First-principles data

DD-PBE0 on HSE06 geometries predicts that Sn on Ga's site next to a vacancy of Zn in InGaZnO4 (P2/m) (Ga and Zn ordered in rows, charge 0, spin 1/2, about C1 symmetry) (remark: this charge is never the stable one) has a total spin-up minus spin-down population of the Ga atoms of 0.00 electrons, a total spin-up minus spin-down population of the In atoms of -0.02 electrons, a total spin-up minus spin-down population of the O atoms of 1.02 electrons, a total spin-up minus spin-down population of the Sn atoms of 0.00 electrons and a total spin-up minus spin-down population of the Zn atoms of 0.00 electrons.